Computed values

According to r2SCAN+rVV10, La7BCl12 (space group R-3) has a D(EF) of 0.23 per eV per atom.

At the r2SCAN+rVV10 level, La2IrBr (space group R-3m) shows an average interband contribution to Im(ε) in the 800–2500 nm range of 15.

According to r²SCAN, Rh5 Sc1 (space group #65) has a volume-normalised absorption cross-section of a small spherical particle in water over 400–700 nm of 9.8 μm²/μm³ and a volume-normalised absorption cross-section of a small spherical particle in water over 700–1350 nm of 2.5 μm²/μm³.

At the r²SCAN level, Ca2VN3 (space group C2/c) shows a ∂Eg/∂p of 11.9 meV/GPa, a calculated volume deformation potential of the band gap aV of -1.21 eV, a calculated volume deformation potential of the minimum direct band gap of -1.27 eV and a K of 102 GPa.